r²SCAN with spin–orbit coupling predicts that mobile electrons in orthorhombic TaIrSi (No. 62) (remark: The undoped crystal's own electrons and holes change the coefficient by 10 μV/K or more up to 10²¹ per cm³ at 300 K, up to 10²¹ at 600 K and up to 10²¹ at 900 K, and the second set's often at heavier doping and lower temperature too. Those values hang on the overlap, and on giving electrons and holes the same relaxation time. HSE06 gives these bands no gap) has a Seebeck coefficient at 600 K (doping 1e+18 per cm³) of -2 μV/K, a Seebeck coefficient at 600 K (doping 1e+19 per cm³) of -2 μV/K, a Seebeck coefficient at 600 K (doping 1e+20 per cm³) of -3 μV/K and a Seebeck coefficient at 600 K (doping 1e+21 per cm³) of -7 μV/K.

HSE06 with spin–orbit coupling gives mobile electrons in wurtzite AlP (No. 186) a Seebeck coefficient at 600 K (doping 1e+18 per cm³) of -628 μV/K, a Seebeck coefficient at 600 K (doping 1e+19 per cm³) of -431 μV/K, a Seebeck coefficient at 600 K (doping 1e+20 per cm³) of -246 μV/K and a Seebeck coefficient at 600 K (doping 1e+21 per cm³) of -107 μV/K.

r²SCAN with spin–orbit coupling gives positive charge carriers (holes) in orthorhombic BeGeAsP (No. 24) (remark: The undoped crystal's own electrons and holes change the coefficient by 10 μV/K or more up to 10¹⁸ per cm³ at 900 K, and the second set's often at heavier doping and lower temperature too. Those values hang on the gap, and on giving electrons and holes the same relaxation time. r2SCAN usually makes a gap too narrow. HSE06 gives these bands a gap of 1.32 eV) a Seebeck coefficient at 600 K (doping 1e+18 per cm³) of 563 μV/K, a Seebeck coefficient at 600 K (doping 1e+19 per cm³) of 368 μV/K, a Seebeck coefficient at 600 K (doping 1e+20 per cm³) of 194 μV/K and a Seebeck coefficient at 600 K (doping 1e+21 per cm³) of 72 μV/K.

r²SCAN with spin–orbit coupling gives mobile electrons in orthorhombic Ba6Mg7H26 (No. 71) a Seebeck coefficient at 600 K (doping 1e+18 per cm³) of -630 μV/K, a Seebeck coefficient at 600 K (doping 1e+19 per cm³) of -432 μV/K, a Seebeck coefficient at 600 K (doping 1e+20 per cm³) of -234 μV/K and a Seebeck coefficient at 600 K (doping 1e+21 per cm³) of -50 μV/K.

HSE06 with spin–orbit coupling gives electrons in Mg2ZnTe3 (Cc) a Seebeck coefficient at 600 K (doping 1e+18 per cm³) of -359 μV/K, a Seebeck coefficient at 600 K (doping 1e+19 per cm³) of -176 μV/K and a Seebeck coefficient at 600 K (doping 1e+20 per cm³) of -91 μV/K.

HSE06 with spin–orbit coupling predicts that positive charge carriers (holes) in rhombohedral Bi3In3S8 (No. 166) has a Seebeck coefficient at 600 K (doping 1e+18 per cm³) of -7 μV/K, a Seebeck coefficient at 600 K (doping 1e+19 per cm³) of -7 μV/K, a Seebeck coefficient at 600 K (doping 1e+20 per cm³) of -7 μV/K and a Seebeck coefficient at 600 K (doping 1e+21 per cm³) of -9 μV/K.

HSE06 with spin–orbit coupling gives mobile electrons in orthorhombic Cu2CdSnTe2S2 (No. 42) a Seebeck coefficient at 600 K (doping 1e+18 per cm³) of -396 μV/K, a Seebeck coefficient at 600 K (doping 1e+19 per cm³) of -223 μV/K and a Seebeck coefficient at 600 K (doping 1e+20 per cm³) of -93 μV/K.

r²SCAN with spin–orbit coupling gives mobile electrons in rhombohedral InSbTe2 (No. 160) (remark: The undoped crystal's own electrons and holes change the coefficient by 10 μV/K or more up to 10²⁰ per cm³ at 300 K, up to 10²⁰ at 600 K and up to 10²⁰ at 900 K, and the second set's often at heavier doping and lower temperature too. Those values, of which some even have their sign reversed, hang on the overlap, and on giving electrons and holes the same relaxation time. r2SCAN can close a real gap. HSE06 gives these bands no gap) a Seebeck coefficient at 600 K (doping 1e+18 per cm³) of 12 μV/K, a Seebeck coefficient at 600 K (doping 1e+19 per cm³) of 6 μV/K, a Seebeck coefficient at 600 K (doping 1e+20 per cm³) of -57 μV/K and a Seebeck coefficient at 600 K (doping 1e+21 per cm³) of -78 μV/K.

r²SCAN with spin–orbit coupling predicts that electrons in Sr6YRh(BO3)6 (R-3) (remark: The electrons are so heavy that they may hop rather than move in bands, which the calculation assumes) has a Seebeck coefficient at 600 K (doping 1e+18 per cm³) of -784 μV/K, a Seebeck coefficient at 600 K (doping 1e+19 per cm³) of -586 μV/K, a Seebeck coefficient at 600 K (doping 1e+20 per cm³) of -386 μV/K and a Seebeck coefficient at 600 K (doping 1e+21 per cm³) of -182 μV/K.

HSE06 with spin–orbit coupling predicts that mobile electrons in triclinic Li4P4O8N4H4·4H2O (No. 2) has a Seebeck coefficient at 600 K (doping 1e+18 per cm³) of -516 μV/K, a Seebeck coefficient at 600 K (doping 1e+19 per cm³) of -320 μV/K and a Seebeck coefficient at 600 K (doping 1e+20 per cm³) of -141 μV/K.

HSE06 with spin–orbit coupling gives mobile electrons in cubic pyrochlore Sc2Ge2O7 a Seebeck coefficient at 600 K (doping 1e+18 per cm³) of -789 μV/K, a Seebeck coefficient at 600 K (doping 1e+19 per cm³) of -591 μV/K, a Seebeck coefficient at 600 K (doping 1e+20 per cm³) of -393 μV/K and a Seebeck coefficient at 600 K (doping 1e+21 per cm³) of -199 μV/K.

HSE06 with spin–orbit coupling predicts that holes in chalcopyrite CdSiAs2 (I-42d) has a Seebeck coefficient at 600 K (doping 1e+18 per cm³) of 528 μV/K, a Seebeck coefficient at 600 K (doping 1e+19 per cm³) of 340 μV/K, a Seebeck coefficient at 600 K (doping 1e+20 per cm³) of 193 μV/K and a Seebeck coefficient at 600 K (doping 1e+21 per cm³) of 93 μV/K.

r²SCAN with spin–orbit coupling gives mobile electrons in orthorhombic Ba2InSbSe5 (No. 36) a Seebeck coefficient at 600 K (doping 1e+18 per cm³) of -495 μV/K, a Seebeck coefficient at 600 K (doping 1e+19 per cm³) of -308 μV/K, a Seebeck coefficient at 600 K (doping 1e+20 per cm³) of -167 μV/K and a Seebeck coefficient at 600 K (doping 1e+21 per cm³) of -48 μV/K.

r²SCAN with spin–orbit coupling gives positive charge carriers (holes) in rhombohedral ZnGeAsP (No. 160) (remark: The undoped crystal's own electrons and holes change the coefficient by 10 μV/K or more up to 10²⁰ per cm³ at 300 K, up to 10²⁰ at 600 K and up to 10²⁰ at 900 K, and the second set's often at heavier doping and lower temperature too. Those values, of which some even have their sign reversed, hang on the overlap, and on giving electrons and holes the same relaxation time. r2SCAN can close a real gap. HSE06 gives these bands a gap of 0.04 eV) a Seebeck coefficient at 600 K (doping 1e+18 per cm³) of -72 μV/K, a Seebeck coefficient at 600 K (doping 1e+19 per cm³) of -61 μV/K, a Seebeck coefficient at 600 K (doping 1e+20 per cm³) of 45 μV/K and a Seebeck coefficient at 600 K (doping 1e+21 per cm³) of 61 μV/K.

HSE06 with spin–orbit coupling gives electrons in BaHgSn (P63/mmc) a Seebeck coefficient at 600 K (doping 1e+18 per cm³) of -15 μV/K, a Seebeck coefficient at 600 K (doping 1e+19 per cm³) of -18 μV/K, a Seebeck coefficient at 600 K (doping 1e+20 per cm³) of -51 μV/K and a Seebeck coefficient at 600 K (doping 1e+21 per cm³) of -77 μV/K.

r²SCAN with spin–orbit coupling predicts that mobile electrons in monoclinic ZnWO4 (No. 14) (remark: The undoped crystal's own electrons and holes change the coefficient by 10 μV/K or more up to 10¹⁸ per cm³ at 900 K, and the second set's often at heavier doping and lower temperature too. Those values hang on the gap, and on giving electrons and holes the same relaxation time. r2SCAN usually makes a gap too narrow. HSE06 gives these bands a gap of 2.03 eV) has a Seebeck coefficient at 600 K (doping 1e+18 per cm³) of -591 μV/K, a Seebeck coefficient at 600 K (doping 1e+19 per cm³) of -394 μV/K, a Seebeck coefficient at 600 K (doping 1e+20 per cm³) of -205 μV/K and a Seebeck coefficient at 600 K (doping 1e+21 per cm³) of -49 μV/K.

HSE06 with spin–orbit coupling gives positive charge carriers (holes) in trigonal BaCu2GeS4 (No. 152) a Seebeck coefficient at 600 K (doping 1e+18 per cm³) of 616 μV/K, a Seebeck coefficient at 600 K (doping 1e+19 per cm³) of 418 μV/K, a Seebeck coefficient at 600 K (doping 1e+20 per cm³) of 226 μV/K and a Seebeck coefficient at 600 K (doping 1e+21 per cm³) of 89 μV/K.

HSE06 with spin–orbit coupling gives positive charge carriers (holes) in zinc-blende ZnPo a Seebeck coefficient at 600 K (doping 1e+18 per cm³) of -49 μV/K, a Seebeck coefficient at 600 K (doping 1e+19 per cm³) of 106 μV/K and a Seebeck coefficient at 600 K (doping 1e+20 per cm³) of 129 μV/K.

r²SCAN with spin–orbit coupling gives mobile electrons in monoclinic BiTeSe (No. 12) (remark: The undoped crystal's own electrons and holes change the coefficient by 10 μV/K or more up to 10¹⁸ per cm³ at 300 K, up to 10¹⁹ at 600 K and up to 10²⁰ at 900 K, and the second set's often at heavier doping and lower temperature too. Those values hang on the gap, and on giving electrons and holes the same relaxation time. r2SCAN usually makes a gap too narrow. HSE06 gives these bands a gap of 0.33 eV) a Seebeck coefficient at 600 K (doping 1e+18 per cm³) of -3 μV/K, a Seebeck coefficient at 600 K (doping 1e+19 per cm³) of -238 μV/K, a Seebeck coefficient at 600 K (doping 1e+20 per cm³) of -230 μV/K and a Seebeck coefficient at 600 K (doping 1e+21 per cm³) of -88 μV/K.

HSE06 with spin–orbit coupling gives mobile electrons in monoclinic K6Si2O7 (No. 14) a Seebeck coefficient at 600 K (doping 1e+18 per cm³) of -490 μV/K, a Seebeck coefficient at 600 K (doping 1e+19 per cm³) of -294 μV/K and a Seebeck coefficient at 600 K (doping 1e+20 per cm³) of -120 μV/K.

HSE06 with spin–orbit coupling predicts that positive charge carriers (holes) in hexagonal KZn(CO3)F (No. 188) has a Seebeck coefficient at 600 K (doping 1e+18 per cm³) of 836 μV/K, a Seebeck coefficient at 600 K (doping 1e+19 per cm³) of 638 μV/K, a Seebeck coefficient at 600 K (doping 1e+20 per cm³) of 440 μV/K and a Seebeck coefficient at 600 K (doping 1e+21 per cm³) of 246 μV/K.

r²SCAN with spin–orbit coupling predicts that mobile electrons in tetragonal AgGaTe2 (No. 122) (remark: The undoped crystal's own electrons and holes change the coefficient by 10 μV/K or more up to 10¹⁸ per cm³ at 900 K, and the second set's often at heavier doping and lower temperature too. Those values hang on the gap, and on giving electrons and holes the same relaxation time. r2SCAN usually makes a gap too narrow. HSE06 gives these bands a gap of 1.05 eV) has a Seebeck coefficient at 600 K (doping 1e+18 per cm³) of -272 μV/K, a Seebeck coefficient at 600 K (doping 1e+19 per cm³) of -115 μV/K and a Seebeck coefficient at 600 K (doping 1e+20 per cm³) of -75 μV/K.

HSE06 with spin–orbit coupling predicts that positive charge carriers (holes) in cubic perovskite RbPbCl3 has a Seebeck coefficient at 600 K (doping 1e+18 per cm³) of 357 μV/K, a Seebeck coefficient at 600 K (doping 1e+19 per cm³) of 174 μV/K and a Seebeck coefficient at 600 K (doping 1e+20 per cm³) of 59 μV/K.

r²SCAN with spin–orbit coupling predicts that positive charge carriers (holes) in monoclinic AgCuIn2Te2Se2 (No. 5) (remark: The undoped crystal's own electrons and holes change the coefficient by 10 μV/K or more up to 10¹⁸ per cm³ at 300 K, up to 10¹⁹ at 600 K and up to 10²⁰ at 900 K, and the second set's often at heavier doping and lower temperature too. Those values, of which some even have their sign reversed, hang on the gap, and on giving electrons and holes the same relaxation time. r2SCAN usually makes a gap too narrow. HSE06 gives these bands a gap of 0.65 eV) has a Seebeck coefficient at 600 K (doping 1e+18 per cm³) of -90 μV/K, a Seebeck coefficient at 600 K (doping 1e+19 per cm³) of 245 μV/K, a Seebeck coefficient at 600 K (doping 1e+20 per cm³) of 207 μV/K and a Seebeck coefficient at 600 K (doping 1e+21 per cm³) of 93 μV/K.